crystal; symmetry; functional; result
Nb₃Rh₃Ir₂; Pmmm; DFT (r2SCAN); "shortest Nb–Rh distance 2.71 Å; shortest Nb–Ir distance 2.75 Å"
VO₂; Pbca; r2SCAN+U; avg. spin mag. moment per V (own + induced) 1 μ_B